Simulation summary

r2SCAN+rVV10 with HSE06 band edges predicts that the AgBr(100)/perovskite CaSnO₃(010) heterointerface has a valence band lineup (AgBr measured from CaSnO₃) of 1.54 eV and a conduction band lineup (AgBr measured from CaSnO₃) of -0.724 eV.

r2SCAN+rVV10 with HSE06 band edges gives the Ge(111)/Si(111) heterointerface a valence band lineup (Ge measured from Si) of 0.861 eV and a conduction band lineup (Ge measured from Si) of 0.416 eV. When the interface of Ge with Si is measured, the conduction band offset is 0.16 eV (Si's edge is the higher, average over several interfaces, amorphous or crystalline overlayers, photoemission). When the interface of Si with Ge is measured, the valence band offset is 0.21 eV (in size, 298 K, n-Ge on p-Si heterojunction, capacitance-voltage).

r2SCAN+rVV10 with HSE06 band edges gives the BiOI(001)/monoclinic Al₂O₃(100) heterointerface a valence band lineup (BiOI measured from Al₂O₃) of 0.966 eV and a conduction band lineup (BiOI measured from Al₂O₃) of -3.66 eV.

r2SCAN+rVV10 with HSE06 band edges predicts that the CaF₂(110)/CuBSe₂(101) heterointerface has a valence band lineup (CaF₂ measured from CuBSe₂) of -4.45 eV and a conduction band lineup (CaF₂ measured from CuBSe₂) of 2.70 eV.

r2SCAN+rVV10 with HSE06 band edges gives the MgO(100)/hexagonal CuI(101̄0) heterointerface a valence band lineup (MgO measured from CuI) of -1.21 eV and a conduction band lineup (MgO measured from CuI) of 2.89 eV.

r2SCAN+rVV10 with HSE06 band edges predicts that P-3m1 Nd2O3(01-11) on Pbam Ca2SnO4(010), fit 2 (remark: 4f levels left out) has a valence band lineup (Nd₂O₃ measured from Ca₂SnO₄) of 0.275 eV and a conduction band lineup (Nd₂O₃ measured from Ca₂SnO₄) of 1.07 eV.

r2SCAN+rVV10 with HSE06 band edges predicts that the RbCaF₃(100)/Ba₂PdF₆(100) heterointerface has a valence band lineup (RbCaF₃ measured from Ba₂PdF₆) of -3.30 eV and a conduction band lineup (RbCaF₃ measured from Ba₂PdF₆) of 1.39 eV.

r2SCAN+rVV10 with HSE06 band edges predicts that the RbBr(100)/MgTe₂(100) heterointerface has a valence band lineup (RbBr measured from MgTe₂) of -1.71 eV and a conduction band lineup (RbBr measured from MgTe₂) of 1.91 eV.